compound	space group	system	theory	remark	result
ZrSiO4	I41/amd	vacancy of Zr, net spin 1 μB at charge +1 and 0 μB at charge 0	DFT (r2SCAN)	the spin is unsure; such energies were too low in their lab check	vertical emission energy for radiative electron capture at charge state +1 3.71 eV; vertical optical transition energy for hole ionization at q = +1 1.53 eV
wurtzite AlN	P6_3mc	Hf–C defect pair (Hf_Al–C_N), charge -1, spin 1/2, about Cs symmetry, nucleus: Al with 4 N at 1.85 to 1.90 Å, 5.32 Å from the atom with the most spin, mean of 2 alike	PBEsol on HSE06 geometries	the sign means little, as η is near 1	aluminum-27 nuclear quadrupole coupling eQV_zz/h 2.78 MHz
monoclinic HfO2	P2_1/c	vacancy–Si defect pair (V_O–Si_Hf), O site with 3 Hf ligands, mean bond length 2.08 Å, net spin moment 0 μB when the charge is 0 and 1 μB when it is -1	DD-r²SCAN	such values missed their lab check	E_rel (q = 0, from the q = -1 geometry) 1.23 eV; E_rel (q = -1, from the q = 0 geometry) 1.61 eV
gaseous VO(NH2NH)Cl2	-	-	ωB97X-D3(BJ)	-	dipole moment 6.15 D
zinc-blende GaSb	-	substitutional H on the Sb site, charge q = 0, off-site relaxation of H, quasi-interstitial beside the vacant site	r²SCAN + T-matrix and Boltzmann transport	this method missed its lab check; rough, as it's largely extrapolated to long waves; rough, as an atom is too loosely held to be harmonic	phonon thermal conductivity at 300 K and a defect density of 1 × 10²¹ cm⁻³ 2.60 W/(m·K)
alpha-Al2O3	R-3c	Mg–Ga defect pair (Mg_Al–Ga_Al), charge 0, spin 1/2, about C1 symmetry, nucleus: Mg with 6 O at 1.94 to 2.07 Å, part of the defect, 2.02 Å from the atom with the most spin	hybrid DFT (HSE06)	the isotropic part lacks core polarization	smallest-magnitude principal value of the ²⁵Mg hyperfine tensor 1.34 MHz; intermediate-magnitude principal value of the ²⁵Mg hyperfine tensor 2.35 MHz; largest-magnitude principal value of the ²⁵Mg hyperfine tensor 2.36 MHz
hydroxylated (-111) surface of monoclinic ZrO2 with 4.5 bridging OH groups per nm²	-	surface Zr atom (bonded to 8 O; 1.9 Å below the adsorbate-free surface's top heavy atom) beside intact adsorbed BF3, surface concentration Γ = 0.75 nm⁻²	PBEsol ΔSCF on r²SCAN+rVV10 geometries	its lab check passed, but had no case like this; a bond of the surface opens; less sure for a transition metal in a compound	Zr 3d5/2 binding energy shift relative to the substrate peak 0.24 eV
rutile SnO2	P42/mnm	Ga on Sn's site next to N on O's site, charge -1, spin 1/2, about C2v symmetry, nucleus: Ga with 5 O at 1.98 to 2.04 Å and 1 N at 2.03 Å, part of the defect, 2.03 Å from the atom with the most spin	hybrid DFT (HSE06)	the isotropic part lacks core polarization	⁶⁹Ga isotropic hyperfine coupling -97.4 MHz; dipolar hyperfine coupling T(⁶⁹Ga) (A∥ = A_iso + 2T) -1.29 MHz
bare rutile TiO2(110)	-	Si atom (in Cl3Si; bonded to 3 Cl, and to Ti of the surface) of the adsorbed product of the step Si2Cl6 → SiCl3* + SiCl3* (SiCl3 = trichlorosilyl), coverage 0.87 per nm²	r²SCAN ΔSCF on r²SCAN+rVV10 geometries	its lab check passed, but had no case like this; the product may have lower forms	Si 2p3/2 BE (vs. E_vac of the adsorbate-free surface, one-point calibration to experiment) 106.99 eV
amorphous indium gallium zinc oxide with an atomic ratio of In:Ga:Zn = 1:4:1	-	O atom (bonded to 2 Ga and 1 Zn; to 1 In, 2 Ga and 1 Zn without the defect; 1.88 Å from the defect) at interstitial H (charge +1; as a hydroxyl; nearest metals Ga at 2.4 Å, Ga at 2.4 Å, Ga at 2.8 Å, Zn at 2.9 Å and Ga at 3.0 Å)	HSE06 on r²SCAN geometries	such values missed their lab check; a learned potential made the glass; the sign means little, as η is near 1	nuclear quadrupole coupling constant C_Q of ¹⁷O -4.20 MHz
N dangling bond back-bonded to two Si with H added, near the interface of Si3N4 with the polar faces of GaN	-	2.5 Å from the N-face GaN (000-1) interface (interface 2) into the amorphous Si3N4	hybrid DFT (HSE06)	one site in one model; a lower structure may be missing; a form with H as a separate proton is probably lower; not checked against measurements	H passivation (binding) energy vs. interstitial H at 1.8 Å depth in amorphous Si3N4, E_F − E_V = 0 in GaN, positive if bound -3.53 eV
a-GaZnO (Ga:Zn = 1:1)	-	Ga atom (bonded to 4 O; 3.20 Å from the defect) at interstitial H (charge -1; as H on metal; nearest metals Zn at 1.7 Å, Zn at 1.7 Å, Ga at 3.1 Å, Ga at 3.2 Å and Ga at 3.4 Å)	HSE06 on r²SCAN geometries	such values missed their lab check; a learned potential made the glass; usually not the lowest form at this charge	⁷¹Ga C_Q 34.6 MHz
Zr at the [1-100](11-22) STGB in hcp Ru (tilt axis [1-100], boundary plane (11-22))	-	solute coverage of one atom per 0.95 nm²	DFT (r2SCAN)	this method missed its lab check	segregation energy at the most stable site, relative to a substitutional site in bulk Ru (negative = favorable segregation) -0.58 eV
a free-standing (001) film of 6 cation layers cut from monoclinic (P21/c) HfO2	-	2×1 cell, bare, doped with 1 Nb for Hf and 1 N for O per 53 Å² cell, dopants in the outermost cation layer	PBEsol on r²SCAN+rVV10 geometries	the same calculation in r2SCAN+rVV10 missed its lab check	E_seg (vs. film center, < 0 favorable) -0.828 eV per Nb
Al(CH3)Cl2 adsorbed on Co(0001)	-	-	RPBE//rev-vdW-DF2	the same calculation in rev-vdW-DF2 missed its lab check on binding energies; a bond is so stretched that an adsorbate may be little more than its pieces; some starts fell apart, so it may be short-lived	adsorption Gibbs free energy ΔG_ads(T, p) at T = 200 °C and p = 10 Pa, harmonic approximation 0.75 eV; adsorption Gibbs free energy ΔG_ads(T, p) at T = 300 °C and p = 10 Pa, harmonic approximation 1.00 eV; adsorption Gibbs free energy ΔG_ads(T, p) at T = 400 °C and p = 10 Pa, harmonic approximation 1.25 eV
amorphous indium gallium zinc oxide with an atomic ratio of In:Ga:Zn = 1:1:2	-	O atom (bonded to 2 In and 1 Ga; 3.49 Å from the defect) at an O vacancy (charge 0; the missing O was bonded to 1 In, 1 Ga and 2 Zn; nearest metals Ga at 1.6 Å, In at 1.6 Å, Zn at 2.7 Å, Zn at 2.9 Å and Ga at 3.1 Å)	LAK on r²SCAN geometries	such values missed their lab check; a learned potential made the glass; the sign means little, as η is near 1	nuclear quadrupole coupling constant C_Q of ¹⁷O -3.84 MHz
shorted metal-insulator-metal capacitor with WSi2(110) electrodes and a wurtzite AlN(0001) dielectric	-	8 cation planes thick, tetragonal WSi2 strained to fit the film, abrupt single-domain model, polarized from bottom to top, with one N moved from the film's outermost layer into the electrode at the top interface, one per 75 Å², neutral cell	PBEsol on r²SCAN+rVV10 geometries	not checked against measurements; an electrode reconstructed	N transfer energy from the film into the electrode 4.08 eV
a single W adatom on Al(111) with Si in a quarter of its top layer	-	-	RPBE	not checked against measurements; the adatom is metastable, as it's lower once it enters or rearranges the surface; it may sink or react before it hops; the added element's arrangement is assumed	E_d (hopping, easiest direction) 1.189 eV; E_exch, barrier for swapping with a top-layer atom 0.076 eV
tetragonal Al3Zr	I4/mmm	self-supporting film (orientation (001), thickness 2.8 nm), D0₂₃, 19 layers, double-sided Al termination with the cleavage plane 2.14 Å above the next Al/Zr layer, 300 K, conduction along [010]	RPBE on rescaled r²SCAN geometries	not checked against measurements	G_ball/W 16.7 G₀/nm; specific ballistic conductance G_b/A 0.458 ×10¹⁵ S/m²; ballistic conductance per area normalized to the bulk value 1.07; fraction of bulk conductivity at the same constant scattering time 0.972
metathesis reaction SiH3N(CH3)2 + BBr3 → SiH2BrN(CH3)2 + BHBr2 in the gas phase	-	-	ωB97X-D3(BJ)	-	length of the reacting Si–H bond in the first reactant 1.49 Å; Mayer bond order (MBO) of the reactive Si–H bond in the first reactant 0.95; Hirshfeld stockholder charge of the first reactant's silicon atom 0.34 e; B–Br interatomic distance for the bond undergoing reaction in the second reactant 1.89 Å; B–Br Mayer bond order in the second reactant (reacting bond) 1.38; q(B) (Hirshfeld, second reactant) 0.09 e
V_N carrying 2 extra H atoms near the Si3N4 interface with the polar faces of Al0.25Ga0.75N	-	1.4 Å inside Al0.25Ga0.75N from interface 1, where its (0001) metal face meets Si3N4	DFT (r2SCAN)	one site in one model; not checked against measurements	binding energy of 2 H relative to free atoms (positive = bound), in charge state -1 before and after 4.08 eV
gas-phase conversion of AlF2I to AlFI2 via protonolysis by HI with release of HF	-	-	transition-state theory with Eckart tunneling on r²SCAN-D4//ωB97X-D3(BJ)	the same calculation in ωB97M-V missed its lab check on rates	log10 rate constant (cm3 molecule-1 s-1, 100 °C, high-P limit) -15.0; log10 rate constant (cm3 molecule-1 s-1, 200 °C, high-P limit) -13.8; log10 rate constant (cm3 molecule-1 s-1, 300 °C, high-P limit) -13.0; log10 rate constant (cm3 molecule-1 s-1, 400 °C, high-P limit) -12.6
bond scission in COOH* to give CO* and OH* on ZrSi2(021) with Si termination (axis convention c < a < b)	-	-	RPBE//rev-vdW-DF2	the barrier may be too low, as DFT didn't follow the whole path	E_a from the adsorbed reactant 0.74 eV
layer of N atoms adsorbed on the (011) surface of IrSi terminated by Si	-	b < a < c setting, 5.1 N/nm²	BEEF-vdW on rescaled rev-vdW-DF2 geometries	the same calculation in rev-vdW-DF2 missed its lab check on pure metals; the layer reconstructs the surface, and other reconstructions may be lower; metastable, as a structure with two adatoms bonded lies lower	integral adsorption energy per N atom relative to gaseous NH3 − 3/2 H2, negative if exothermic 1.68 eV
clean C54-TiSi2(001)	-	C atom (bonded to 3 H and Zn, and to Ti of the surface; one of 2 alike) of intact adsorbed ZnMe2, surface concentration Γ = 0.64 nm⁻²	r²SCAN ΔSCF on r²SCAN+rVV10 geometries	its lab check passed, but had no case like this; the thin slab distorts; the surface is metastable, as it has a lower form	C 1s core-level binding energy relative to E_F (calibrated against one experimental peak) 283.94 eV
a-In-Ga-O (In:Ga = 3:1) containing an O_i defect	-	mean over sites, Fermi level at the conduction band minimum, against ½O2	DFT (r2SCAN)	a learned potential made the glass; not checked against measurements, and a related check on crystals missed	defect formation energy, q = -2 -0.23 eV
elementary step HCOOH* → CHOH* + O* on CH2CHCH2-covered Mo(321) with 2.7 preadsorbed CH2CHCH2 per nm²	-	in-plane cell area 1.11 nm²	harmonic transition-state theory on optB88-vdW//rev-vdW-DF2	the same calculation in rev-vdW-DF2 missed its lab check on clean surfaces' barriers	log10 k_fwd (s⁻¹) at 200 °C 11.3; log10 k_fwd (s⁻¹) at 300 °C 11.6; log10 k_fwd (s⁻¹) at 400 °C 11.8; log10 of the reverse rate constant in s⁻¹ at 300 °C, per site at unit coverages 2.5
P diffusion along the coincidence interface of Ir(111) with O-terminated α-quartz SiO2(0001)	-	matched at 13:4 surface cells, rotated by 13.9°, SiO2 strained by -0.4% and -0.4%	RPBE	the same calculation in r2SCAN missed its lab check; an idealized interface	energy difference between substitutional P and the most stable state of P there 1.07 eV
2H-WSe2 (P63/mmc) with Br on 2.08% of the Se sites (6.7×10²⁰ cm⁻³)	-	bulk layered crystal, periodic array of neutral dopants, at the undoped r2SCAN+rVV10 lattice, no spin-orbit coupling	TASK on r²SCAN+rVV10 geometries	not checked against measurements; one dopant per cell can't show mixed charge states	number of conduction electrons per impurity atom 1
single Cu adatom on monolayer WSe2 under 1.5% of biaxial tension	-	-	transition-state theory on PBEsol with r²SCAN+rVV10's prefactor	the same calculation in r2SCAN+rVV10 missed its lab check on barriers	adatom hop rate per path along the easy diffusion direction at 25 °C 7.1e+07 s⁻¹; adatom hop rate per path along the easy diffusion direction at 100 °C 6.7e+08 s⁻¹; adatom hop rate per path along the easy diffusion direction at 250 °C 8.8e+09 s⁻¹; adatom hop rate per path along the easy diffusion direction at 400 °C 3.7e+10 s⁻¹
the reaction AlH2(CH3)* → AlH(CH3)* + H* on Al/Ru-terminated RuAl(110)	-	-	harmonic transition-state theory on optB88-vdW//rev-vdW-DF2	the same calculation in rev-vdW-DF2 missed its lab check on barriers	log10 of the reactive sticking probability at 300 °C 0.0
InAlP2 (P-4m2) with C on 3.12% of the In sites (3.4×10²⁰ cm⁻³)	-	ordered alloy, periodic array of neutral dopants, at the undoped r2SCAN lattice, site symmetry m, no spin-orbit coupling	DFT (r2SCAN)	not checked against measurements; another form is close in energy, and other methods may prefer it; other states lie between the host-like edges	calculated change in E_g with doping (host-like valence edge to host-like conduction edge) 0.022 eV